Calculated properties

G0W0 from r2SCAN + r2SCAN relaxation energies run on orthorhombic perovskite O3PbZr (Pbam), As_i defect (remark: a lower state may be missing; the host's gap is unsure; not converged with the cell's size; not checked against measurements) finished: E(2+/3+) - E_VBM = 2.24 eV, E(3-/-) - E_VBM = 3.01 eV
HSE06 hybrid DFT run on Ta on the Hf site with a neighbouring S vacancy in a free-standing 1T-HfS2 monolayer (remark: depends on the cell's size; the carrier is lower when delocalised; such values missed their lab check) finished: E(-/0) - E_VBM = 2.46 eV, E_CBM - E(-/0) = -0.27 eV, ε(0/-1) vs. vacuum = -4.60 eV, E(2-/-) - E_VBM = 2.82 eV, E_CBM - E(2-/-) = -0.63 eV, ε(-1/-2) vs. vacuum = -4.24 eV
PBEsol on r2SCAN geometries run on interstitial Rh in amorphous TiSi2O6, mean over cells' lowest sites (remark: not checked against measurements; a learned potential made the glass; this method may prefer other sites) finished: E(+/2+) - E_VBM = 1.28 eV, E(0/+) - E_VBM = 2.18 eV
DD-r2SCAN run on β-Si3N4 (P63/m), O on N's site next to interstitial H, on the N site with 3 Si neighbours at a mean 1.73 Å, net spin 0 μB at charge +2 and 1 μB at charge +1 (remark: one charge is never the lowest (negative U); the pair isn't bound at some charges) finished: E(+/2+) - E_VBM = 4.54 eV, E_CBM - E(+/2+) = 2.41 eV
DD-r2SCAN run on rhombohedral AlLaO3 (R-3c), H_i–Mg_Al pair, in its lowest form at each charge (remark: not checked against measurements) finished: E(2-/0) - E_VBM = 4.97 eV
HSE06 hybrid DFT run on β-Ga2O3 (C2/m), C on O's site next to Zr on Ga's site, in its lowest form at each charge (remark: the pair may not be bound; its two charges lie on unlike sites or axes; not checked against measurements) finished: E(-/+) - E_VBM = 3.25 eV, pressure derivative of the (+1/-1) level position above the valence-band maximum = 19 meV/GPa, linear pressure coefficient of E_CBM − ε(+1/-1) = 27 meV/GPa
r2SCAN with HSE06 band edges run on m-O2Zr, Ba_Zr defect (remark: the host's gap may be too narrow; the carriers probably lie mostly on the host's atoms) finished: E(+/2+) - E_VBM = 0.96 eV, E_CBM - E(+/2+) = 4.24 eV
DD-r2SCAN run on 4H-CSi, Mg_Si–C_Si pair, in its lowest form at each charge (remark: not checked against measurements) finished: E(2-/-) - E_VBM = 1.74 eV, pressure derivative of the (-1/-2) level position above the valence-band maximum = 3 meV/GPa, linear pressure coefficient of E_CBM − ε(-1/-2) = 0 meV/GPa
dielectric-dependent range-separated hybrid r2SCAN run on Lu on W's site in free-standing monolayer 2H-WSe2 (remark: such values missed their lab check) finished: E(0/+) - E_VBM = 0.17 eV, E_CBM - E(0/+) = 2.41 eV, ε(+1/0) vs. vacuum = -5.60 eV, E(-/0) - E_VBM = 1.18 eV, E_CBM - E(-/0) = 1.40 eV, ε(0/-1) vs. vacuum = -4.59 eV
r2SCAN meta-GGA run on AlN, Co_Al defect, net spin 3 μB at charge -1 and 2 μB at charge -2 (remark: this method missed its lab check) finished: E(2-/-) - E_VBM = 4.73 eV, E_CBM - E(2-/-) = 0.18 eV
rev-vdW-DF2 run on F_ad on the Se-terminated surface of free-standing monolayer WSSe (Janus 2H) (remark: a carrier spreads over the cell; its spin or shape changed in this method; such values missed their lab check) finished: E(0/+) - E_VBM = -0.36 eV, E_CBM - E(0/+) = 2.11 eV, ε(+1/0) vs. vacuum = -6.00 eV, E(-/0) - E_VBM = 0.46 eV, E_CBM - E(-/0) = 1.28 eV, ε(0/-1) vs. vacuum = -5.18 eV
r2SCAN meta-GGA run on zinc-blende GaAs (F-43m), Sb on Ga's site, in its lowest form at each charge finished: E(+/2+) - E_VBM = 0.47 eV, pressure derivative of the (+2/+1) level position above the valence-band maximum = 11 meV/GPa, linear pressure coefficient of E_CBM − ε(+2/+1) = 100 meV/GPa
DD-r2SCAN run on ordered Hf0.5Zr0.5O2 (Pc), Zn_Hf defect, net spin 0 μB at charge 0 and 1 μB at charge -1 (remark: one charge is never the lowest (negative U)) finished: E(-/0) - E_VBM = 1.90 eV, E_CBM - E(-/0) = 4.43 eV
r2SCAN with HSE06 band edges run on cubic O3Sc2 (Ia-3), Ag_Sc defect, on the 8a site with 6 O neighbours at a mean 2.12 Å (remark: less sure for a partly filled d or f shell; the host's gap may be too narrow) finished: E(+/2+) - E_VBM = 0.91 eV, E_CBM - E(+/2+) = 4.78 eV, E(0/+) - E_VBM = 1.31 eV, E_CBM - E(0/+) = 4.38 eV, E(-/0) - E_VBM = 2.12 eV, E_CBM - E(-/0) = 3.58 eV
DD-r2SCAN run on rutile O2Ti, Os_Ti defect, net spin 1 μB at charge +3 and 2 μB at charge +2 (remark: depends on the cell's size) finished: E(2+/3+) - E_VBM = 1.20 eV, E_CBM - E(2+/3+) = 2.28 eV
DD-PBE0 on r2SCAN geometries run on interstitial Ba in amorphous Si2N2O, mean over cells' lowest sites (remark: not checked against measurements; a learned potential made the glass; the guest binds to a flaw of the glass in some cells; a charge between them is left out, as it didn't stay on the guest) finished: E(0/2+) - E_VBM = 3.04 eV